Computed values

Q: What does GGA-PBEsol give for NbZrCN [P4/mmm, No. 123] (-1.5% strain along the [100] axis, no transverse cell relaxation)?
A: The N(E<sub>F</sub>) is 0.348 states/eV per atom, the average v<sub>F</sub> is 7.938 10⁵ m/s, the strain energy is 4.703 meV per atom and the longitudinal stress in uniaxial tension (+) or compression (−) is -8.591 GPa.